Simulation summary

- BaLa2MnSe5 in I4/mcm: r2SCAN+rVV10 band centre from the valence band top (filled shells, Mn 3d) -2.70 eV, electrons per atom (filled shells, Se 4p) 4.9, band centre from the valence band top (filled shells, Se 4p) -2.26 eV
- Pa2K2Te5 in Cmce: r2SCAN+rVV10 band centre from the valence band top (filled shells, Te 5s) -11.08 eV, electrons per atom (filled shells, Te 5p) 4.5, band centre from the valence band top (filled shells, Te 5p) -2.70 eV
- Hf2MnK2Se6 in C2/m: r2SCAN+rVV10 band centre from the valence band top (filled shells, Se 4p) -2.50 eV
- LaSi2P6 in Cmc21: r²SCAN band centre from the valence band top (filled shells, P 3p) -3.46 eV
- Ga2TeSe4 in I4/m: r2SCAN+rVV10 band centre from the valence band top (filled shells, Te 5p) -2.28 eV, electrons per atom (filled shells, Se 4p) 4.4, band centre from the valence band top (filled shells, Se 4p) -2.70 eV
- YbCsI3 in Pnma: r2SCAN+rVV10 band centre from the valence band top (filled shells, I 5p) -4.24 eV
- Rb2MgGeBr6 in Fm-3m: r2SCAN+rVV10 band centre from the valence band top (filled shells, Br 4p) -1.92 eV
- SrCsSbCl6 in P312: r2SCAN+rVV10 band centre from the valence band top (filled shells, Cl 3p) -2.03 eV
- PbRb3Ge2Cl9 in P-3m1: r2SCAN+rVV10 band centre from the valence band top (filled shells, Ge 4s) -7.07 eV, electrons per atom (filled shells, Ge 4p) 1.6, electrons per atom (filled shells, Cl 3p) 5.5, band centre from the valence band top (filled shells, Cl 3p) -3.97 eV
- RbAgZrCl6 in P-31c: r2SCAN+rVV10 band centre from the valence band top (filled shells, Cl 3p) -2.56 eV
- BiMgS2Br in C2/m: r²SCAN band centre from the valence band top (filled shells, Br 4p) -1.88 eV
- BiAg5Te4 in Pmmn: r2SCAN+rVV10 band centre from the valence band top (filled shells, Te 5s) -11.49 eV, electrons per atom (filled shells, Te 5p) 4.6, band centre from the valence band top (filled shells, Te 5p) -3.00 eV
- La2LiCsTe4 in Cmcm: r2SCAN+rVV10 band centre from the valence band top (filled shells, Te 5s) -9.75 eV, electrons per atom (filled shells, Te 5p) 4.8, band centre from the valence band top (filled shells, Te 5p) -1.28 eV
- HgPbCsCl5 in C2/c: r2SCAN+rVV10 band centre from the valence band top (filled shells, Hg 5d) -5.80 eV, electrons per atom (filled shells, Cl 3p) 5.6, band centre from the valence band top (filled shells, Cl 3p) -1.91 eV
- Y4Te3Se2S2 in C2/m: r2SCAN+rVV10 band centre from the valence band top (filled shells, Se 4p) -1.95 eV, electrons per atom (filled shells, S 3p) 4.8, band centre from the valence band top (filled shells, S 3p) -2.31 eV
- RbGa3S5 in P21/c: r2SCAN+rVV10 band centre from the valence band top (filled shells, S 3p) -1.95 eV
- Cu10Te4S13 in Cm: r²SCAN band centre from the valence band top (filled shells, S 3p) -4.03 eV
- CmH2I in R-3m: r2SCAN+rVV10 band centre from the valence band top (filled shells, I 5p) -2.43 eV
- Bi2TeSeI2 in Pm: r2SCAN+rVV10 band centre from the valence band top (filled shells, Te 5p) -1.60 eV, electrons per atom (filled shells, Se 4p) 4.5, band centre from the valence band top (filled shells, Se 4p) -1.95 eV, electrons per atom (filled shells, I 5p) 5.3, band centre from the valence band top (filled shells, I 5p) -1.90 eV
- ScCdKBr6 in P-31c: r2SCAN+rVV10 band centre from the valence band top (filled shells, Br 4p) -1.24 eV
- CoHoCsSe3 in Cmcm: r2SCAN+rVV10 band centre from the valence band top (filled shells, Se 4p) -2.26 eV
- GaLaBa2Te5 in P-1: r2SCAN+rVV10 band centre from the valence band top (filled shells, Ga 4s) -6.96 eV, electrons per atom (filled shells, Ga 4p) 2.0, electrons per atom (filled shells, Te 5s) 1.8, band centre from the valence band top (filled shells, Te 5s) -10.23 eV, electrons per atom (filled shells, Te 5p) 4.8, band centre from the valence band top (filled shells, Te 5p) -1.70 eV
- GaLiRb2Sb2 in Ibam: r2SCAN+rVV10 band centre from the valence band top (filled shells, Sb 5s) -8.49 eV, electrons per atom (filled shells, Sb 5p) 4.2, band centre from the valence band top (filled shells, Sb 5p) -1.59 eV
- SnPbKCl5 in C2/c: r2SCAN+rVV10 band centre from the valence band top (filled shells, Sn 5s) -4.31 eV, electrons per atom (filled shells, Sn 5p) 1.4, electrons per atom (filled shells, Cl 3p) 5.5, band centre from the valence band top (filled shells, Cl 3p) -2.24 eV
- BiYbSr2Li3Sb2 in Amm2: r2SCAN+rVV10 band centre from the valence band top (filled shells, Bi 6p) -2.61 eV, electrons per atom (filled shells, Sb 5s) 1.6, band centre from the valence band top (filled shells, Sb 5s) -9.50 eV, electrons per atom (filled shells, Sb 5p) 4.6, band centre from the valence band top (filled shells, Sb 5p) -2.59 eV
- ZrNiBa2S5 in Cmc21: r2SCAN+rVV10 band centre from the valence band top (filled shells, S 3p) -2.85 eV
- RbTlMgI4 in P21/m: r2SCAN+rVV10 band centre from the valence band top (filled shells, I 5p) -1.22 eV
- ZrCs2Br5Cl in I4mm: r2SCAN+rVV10 band centre from the valence band top (filled shells, Cl 3p) -2.02 eV
- Cs6GaBi3 in P21/m: r2SCAN+rVV10 band centre from the valence band top (filled shells, Bi 6s) -9.73 eV, electrons per atom (filled shells, Bi 6p) 4.3, band centre from the valence band top (filled shells, Bi 6p) -0.87 eV
- SnNpRb2Se4 in P2/m: r2SCAN+rVV10 band centre from the valence band top (filled shells, Sn 5s) -5.34 eV, electrons per atom (filled shells, Sn 5p) 1.7, electrons per atom (filled shells, Se 4p) 4.7, band centre from the valence band top (filled shells, Se 4p) -2.39 eV
- GaAgI3Br in P1: r2SCAN+rVV10 band centre from the valence band top (filled shells, I 5p) -1.72 eV, electrons per atom (filled shells, Br 4p) 5.4, band centre from the valence band top (filled shells, Br 4p) -2.34 eV
- URb3Te4 in P2/c: r2SCAN+rVV10 band centre from the valence band top (filled shells, Te 5s) -9.53 eV, electrons per atom (filled shells, Te 5p) 4.7, band centre from the valence band top (filled shells, Te 5p) -1.08 eV